Simulation summary

WP2 (Cmc21), (010) surface, 5.6 Å film by PBEsol (remark: doubtful: it includes the strain energy of another functional's geometry) -> surface energy 1.65 J/m2